Simulation summary

## CoCp(CO)2 adsorbed on a free monolayer of WSe2, coverage 0.66 per nm², intact
r²SCAN+rVV10 results
slab deformation energy: 0.00 eV
molecular deformation energy on adsorption: 0.00 eV
interaction energy between the deformed adsorbate and the deformed surface: -0.52 eV
E_ads,nl (nonlocal dispersion part of the adsorption energy): -0.39 eV

## perovskite BaTiO3:Na,Nb (4 Na_Ba + 4 Nb_Ti per 8 f.u.), disorder modeled by one quasirandom supercell at zero stress
LDA results
remark: not checked against measurements
excess energy over a mechanical mixture of 0.5 perovskite BaTiO3 and 0.5 perovskite NaNbO3: 118.0 meV per formula unit

## Ge(111), with one H on each top Ge atom, etch step (*Ge)GeI3 + I(g) → *Ge• + GeI4(g) (I• breaking the last Ge-Ge back bond), 1.25 nm² cell
rev-vdW-DF2//r²SCAN+rVV10 results
remark: not checked against measurements; its electronic state is in doubt; other bonds change too
energy change on desorption of the gaseous product: 0.43 eV

## Si0.5Ge0.5(100)-(2×1), with one Cl on each dimer atom, etch step (*Ge)(*Si)(*SiCl)GeCl + Cl2(g) → (*Ge)(*Si)GeCl2 + *SiCl2 (Cl2 breaking the Ge-Si dimer bond), at the Ge that starts bonded to Cl at 2.16, Si at 2.41, Si at 2.47 and Ge at 2.44 Å, whose 2.47 Å bond breaks, 1.22 nm² cell
r²SCAN+rVV10 results
remark: a state is metallic, and so sensitive to the k-mesh; one random arrangement of the alloy
Ge-Cl distance at the transition state (a bond that the reaction forms): 3.51 Å
Si-Cl distance at the transition state (a bond that the reaction forms): 2.53 Å
scissile Cl–Cl bond length in the transition-state geometry: 2.35 angstrom
scissile Ge–Si bond length in the transition structure: 2.57 angstrom
TS imaginary frequency (lower bound): 215 1/cm

## amorphous InZnO_x (In/Zn = 1/2), O atom (of a hydroxyl; neighbours Zn at 2.07 Å (which has 5 O), Zn at 2.13 Å (4 O), In at 2.36 Å (6 O); H at 0.968 Å; 0.97 Å from the defect) at interstitial H (charge +1; as a hydroxyl; nearest metals Zn at 2.5 Å, Zn at 2.5 Å, Zn at 2.7 Å, Zn at 2.7 Å and In at 2.8 Å)
r²SCAN ΔSCF results
remark: a learned potential made the glass; without the cell's charged background, about 0.2 eV higher per unit of positive charge
O 1s core-level shift (CLS) from the mean O binding energy in the pristine film: 1.40 eV

## Ru(0001), with a full layer of H in fcc hollows, F atom (in C4HF6; bonded to C; F-C 1.34 Å; one of 4 alike) of reacted hexafluorobutadiene (turned into C4HF6 (with H from the slab, on Ru)), coverage 0.99 per nm²
r²SCAN ΔSCF on r²SCAN+rVV10 geometries results
remark: not checked against measurements; other products may be lower
core-level F 1s binding-energy shift (relative to F bonded to C in gaseous C4F6, a weighted mean over 6 such atoms, after adding the adsorbate-free surface's work function): -2.21 eV
initial-state part of the F 1s shift (relative to F bonded to C in gaseous C4F6, a weighted mean over 6 such atoms, after adding the adsorbate-free surface's work function): -0.61 eV
final-state (screening) part of the F 1s shift (relative to F bonded to C in gaseous C4F6, a weighted mean over 6 such atoms, after adding the adsorbate-free surface's work function): -1.60 eV

## interfacial diffusion of C at the Ru(0001)/TiN(111) coincidence interface with N-terminated TiN, commensurate 16:13 interface supercell, rotated 13.9°, TiN strained 0.3%/0.3%
RPBE results
remark: the same calculation in r2SCAN missed its lab check; an idealized interface
Em(C_i) along [2-1-10]: 1.24 eV
Em(C_i) along [01-10]: 1.24 eV

## amorphous oxide with a metal composition of In:Ga:Zn = 2:1:3, O atom (bonded to 2 In and 2 Zn; 3.60 Å from the defect) at an O vacancy holding one H (charge +1; as H on metal; the missing O was bonded to 3 In and 1 Zn; nearest metals In at 2.0 Å, In at 2.1 Å, Zn at 2.5 Å, In at 2.6 Å and Zn at 3.2 Å)
r2SCAN results
remark: such values missed their lab check; a learned potential made the glass
¹⁷O QCC (C_Q): -1.51 MHz
asymmetry parameter of the nuclear quadrupole interaction: 0.53

## h-BN-like ZnO with 25% Cd substitution on the cation sublattice, layers constrained to be planar, 0% biaxial strain relative to the wurtzite phase's (0001) plane, one Zn36Cd12O48 SQS cell
LDA results
remark: the same calculation in HSE06 missed its lab check
calculated band-gap energy (counting any defect levels): 0.73 eV

## β-silicon nitride, (Vac_N + B_Si) complex, nitrogen site having 3 silicon neighbours, mean distance 1.73 Å, excess of spin-up over spin-down worth 0 μB at charge 0 and 1 μB at charge -1
HISS results
remark: one charge is never the lowest (negative U); this method missed its lab check
(0/-1) charge transition level above the VBM: 5.43 eV
(0/-1) charge transition level below the CBM: 1.19 eV

## amorphous oxide with a metal composition of In:Ga:Zn = 1:2:1, Ga atom (bonded to 4 O; 3.89 Å from the defect) at interstitial H (charge -1; as H on metal; nearest metals Ga at 1.6 Å, Zn at 2.1 Å, In at 2.8 Å, Zn at 3.0 Å and Zn at 3.2 Å)
r2SCAN results
remark: such values missed their lab check; a learned potential made the glass; usually not the lowest form at this charge
C_Q(⁷¹Ga): -19.4 MHz
asymmetry parameter of the nuclear quadrupole interaction: 0.52

## amorphous InZnO_x (In/Zn = 1/1), O atom (bonded to 2 In and 2 Zn; to 1 In and 2 Zn without the defect; 3.69 Å from the defect) at interstitial H (charge +1; as a hydroxyl; nearest metals In at 2.6 Å, Zn at 2.6 Å, In at 2.6 Å, In at 2.7 Å and In at 3.2 Å)
LAK on r²SCAN geometries results
remark: such values missed their lab check; a learned potential made the glass
¹⁷O QCC (C_Q): -2.15 MHz

## magnesium oxide (MgO) in No. 225, (Ti_Mg + N_O) complex, net charge +2, spin state S = 1/2, defect symmetry ~C2v
r²SCAN on HSE06 geometries results
total magnesium spin population: 0.04 electrons
total nitrogen spin population: 0.71 electrons
total oxygen spin population: 0.27 electrons
total titanium spin population: -0.02 electrons

## the aqueous cleavage of the Si-O bond of Si(CH3)(OH)2-OSi(OH)3 (a cluster model of a low-k organosilicate) by F⁻ with NH4⁺, 3 further explicit waters, etchant at 1 mol/L, its parts already together, associative path
ωB97M-V/C-PCM//B3LYP-D4 results
remark: this method missed its lab check
ΔG‡(25 °C, largest rise from reactants or any earlier minimum): 59.3 kJ mol⁻¹
per-bond log10 TST rate (rate in s⁻¹) for 1 M preassociated etchant at T = 25 °C: 2.4

## indium aluminum phosphide InAlP2 in No. 115, Hf_In center
r²SCAN with HSE06 band edges + a polaron self-interaction correction results
remark: this method missed its lab check on levels
0–0 transition energy for hole capture starting from charge state 0: 1.67 eV
reorganization energy for hole capture by the q = 0 defect: 0.13 eV
PL FWHM (300 K, hole capture, initial charge 0): 0.19 eV

## near-interfacial V_O defect containing 2 added H atoms, m-HfO2(001) on a-SiO2, 0.7 Å from interface 1 in m-HfO2
HSE06 results
remark: one site in one model; the passivant doesn't stay bonded at the defect; its depth differs with its charge; this method missed its lab check
isotropic 177Hf hyperfine parameter at the most spin-polarized atom in charge state +3: 305.1 MHz

## MoP(PF3)* dissociation to MoP* + PF3* on β-Mo2N(001) (Mo/N termination)
r²SCAN+rVV10//rev-vdW-DF2 results
remark: the same calculation in rev-vdW-DF2 missed its lab check; an earlier saddle may be higher; further bonds break past the saddle
Ea from the adsorbed reactant: 0.52 eV

## the aqueous cleavage of the Si-O bond of Si(OH)3-OH by OH⁻, 6 further explicit waters, etchant at 1 mol/L, associative path
ωB97M-V/SMD//B3LYP-D4 results
remark: this method missed its lab check
ΔG‡(25 °C, largest rise from reactants or any earlier minimum): 56.2 kJ mol⁻¹
log10(k_Eyring/s⁻¹) per bond at 25 °C with 1 mol/L etchant: 2.9
log_10 of the second-order transition-state theory rate constant per bond in M⁻¹ s⁻¹ (25 °C, dilute limit): 6.2

## Ba,W co-doped antipolar orthorhombic Pbca HfO2 with 6.25% Ba and 6.25% W on the cation sites, fully relaxed Hf28Ba2W2O64 supercell, one special quasi-random structure
r²SCAN+rVV10 results
remark: not checked against measurements
energy referenced to the polar Pca21 structure: -14.5 meV per formula unit

## Sb-site-doped GaSb (F-43m) with 5.5×10²⁰ S atoms per cm³ (3.12% of that sublattice), without spin-orbit coupling, r2SCAN+rVV10 cell size and shape kept as before doping, periodically spaced neutral dopants
LAK on r²SCAN geometries results
remark: the same calculation in HSE06 missed its lab check
calculated host band gap change from the same number of free electrons alone (jellium countercharge, no dopant atoms): -0.005 eV

## pristine (0001) surface of hexagonal La2O3, ordered monolayer of the alcohol C8H18O (R-OH → RO* + H*, R = octyl, H* on a surface anion)
r²SCAN+rVV10 on rev-vdW-DF2 geometries results
remark: this kind of calculation missed its lab check; at one density or more, includes a rearrangement of the surface
optimal packing density among 2.99, 3.74 and 4.99 (lowest energy per molecule): 3.74 molecules/nm²

## Cd-doped GaAlAs2 (P-4m2, 6.25% of Al sites substituted, 6.8×10²⁰ cm⁻³), ordered alloy, neutral dopants in a periodic supercell, undoped r2SCAN lattice parameters, without SOC
TASK on r²SCAN geometries results
remark: not checked against measurements
Ω_cell × rms hole–dopant matrix element Mkk′ for k and k′ 0.55 Å⁻¹ apart at 0.21 eV from the band edge: 6 eV Å³

## six-coordinate site of α-AlF3(01-12), reaction Al* + F* + CF3COOH(g) → Al(CF3COO)* + HF(g) at a top Al atom (originally bonded to 6 F), simulation cell with a 1.92 nm² cross-section parallel to the surface
RPBE//r²SCAN+rVV10 results
remark: not checked against measurements
reaction energy of ligand uptake: -0.37 eV

## adsorbate-free NiO(100), ligand transfer O* + CCl4 → O-CCl3* + Cl*, which hands Cl to a top Ni atom (originally bonded to 5 O), simulation cell with a 1.38 nm² cross-section parallel to the surface
rev-vdW-DF2//r²SCAN+rVV10 results
remark: not checked against measurements; a spin crossing wasn't calculated; its electronic state is in doubt; other bonds change too
activation energy from an intermediate: 1.51 eV
TS energy relative to separated reactants: -0.14 eV
reverse barrier: 2.54 eV
overall activation energy, taken as the largest climb from any state to a later one: 1.51 eV

## PtF5 + SiCl3F abstraction channel of the gas-phase PtF6 + SiCl3 reaction
ωB97M-V//ωB97X-D3(BJ) results
remark: this method missed its lab check on transition metals' reaction enthalpies; strong spin-orbit coupling is left out
heat of reaction ΔH at 298 K: -477.9 kJ mol⁻¹
Gibbs free energy of reaction at 100 °C and 1 bar: -482.7 kJ mol⁻¹
Gibbs free energy of reaction at 200 °C and 1 bar: -483.8 kJ mol⁻¹
Gibbs free energy of reaction at 300 °C and 1 bar: -484.8 kJ mol⁻¹
Gibbs free energy of reaction at 400 °C and 1 bar: -485.7 kJ mol⁻¹

## HfC in Fm-3m, Mg on Hf's site, rich limits set by the pure elements or spontaneous vacancies, ignoring other compounds
optB86b-vdW on r²SCAN geometries results
remark: not checked against measurements
Mg impurity formation energy in the Hf-rich limit, referenced to bulk Mg: 3.88 eV
Mg impurity formation energy in the C-rich limit, referenced to bulk Mg: 2.46 eV

## neutral In–As bond hydrolysis in In(OH)2(H2O)–AsH2 (InAs cluster model) in water, cluster-continuum, 1 added explicit waters, pure H2O, hydrolysis path
DLPNO-CCSD(T)/CBS//B3LYP-D4 plus ωB97M-V/SMD solvation results
remark: this method missed its lab check; includes the metal's uptake of water; the metal may hold too few waters
Gibbs free energy of the reactant complex relative to the separated reactants at 25 °C: 5.6 kJ mol⁻¹
ΔG(TS1) relative to reactants at infinite separation, 3 H transfers, 25 °C: 113.8 kJ mol⁻¹
G(intermediate) − G(separated reactants) at 25 °C (bond intact, no new metal-bound group other than water): 54.1 kJ mol⁻¹
G_rel(TS2) at 25 °C (In–As bond rupture, isolated reactants = 0): 62.7 kJ mol⁻¹

## solid Fe(tBu-amd)2, molecular crystal, space group Aea2, 2 formula units per primitive cell
r²SCAN+rVV10//rev-vdW-DF2 results
remark: the same calculation in rev-vdW-DF2 missed its lab check on differences between like compounds; melting and decomposition are ignored; a very soft mode may overstate the entropy and pressure
log10 of the vapor pressure in Pa at 100 °C: 1.0

## amorphous Si2N2O surface with 1.7 NH2/nm², 3.4 OH/nm² and 3.4 NH/nm², etch step (*O)SiF3 + HF(g) → *OH + SiF4(g) (HF breaking the last Si-O back bond, with a neighbouring group of the surface as the proton's relay; once the site has reacted with 2 HF; the site also has a dative bond to *NH2), the Si atom with initial neighbours F 1.64 Å, F 1.64 Å, F 1.67 Å, N 1.74 Å, O 1.77 Å, cleaving its 1.77 Å bond, 1.18 nm² slab cell
transition-state theory on rev-vdW-DF2//r²SCAN+rVV10 results
remark: r2SCAN+rVV10 missed its lab check on barriers; a higher saddle may lie on the way; its edge-sharing tetrahedra may be unusually reactive; one patch of a glass that a learned potential made; one site of one small amorphous model; other bonds change too; the reference surface relaxed to a lower form; the surface is metastable, as it has a lower form
base-10 logarithm of the reaction rate in s⁻¹ per unoccupied site, starting from the gaseous reactant at 1 Torr and 250 °C: -4.2
base-10 logarithm of the reaction rate in s⁻¹ per unoccupied site, starting from the gaseous reactant at 1 Torr and 600 °C: -1.6
log10 of the rate constant in s⁻¹ for passage from the adsorbed state through the TS at 25 °C: -11.6
log10 of the rate constant in s⁻¹ for passage from the adsorbed state through the TS at 250 °C: -1.4
log10 of the rate constant in s⁻¹ for passage from the adsorbed state through the TS at 600 °C: 4.0

## Ba-doped polar orthorhombic Hf0.75Zr0.25O2 (Pca2₁) with Ba on 3.12% of cation sites and charge-compensating vacancies on 1.56% of O sites, zero stress, one Hf23Zr8BaO63 SQS supercell, coherent switching, oxygen moving across the cation planes, Pbcm pathway
HSE06 on r²SCAN+rVV10 geometries results
calculated band-gap energy (at the transition state): 5.14 eV

## gaseous AlCl(NH2)2, name: diamidochloroaluminium
binary-encounter-Bethe (BEB) theory on Hartree-Fock orbitals with an ωB97M-V threshold results
remark: this method missed its lab check
maximum total electron-impact ionization cross section: 10.8 Å²

## Q³ α-cristobalite SiO2(101) surface (4.9 SiOH nm⁻²), band of the O-H stretch of OH bonded to Hf (the highest in wavenumber of 3 such; one mode per cell) at the reacting site before the step Hf-O-H* + Zr(NMe2)4 → Hf-O-Zr(NMe2)3* + HNMe2 (earlier: HfCl4 binds at O-H and loses Cl as HCl, then H2O replaces the grafted group's Cl with OH, releasing HCl (three times)), cell covering 1.6 square nanometres
PBEsol results
remark: not checked against measurements
infrared band strength per cell for out-of-plane polarisation: 110 km/mol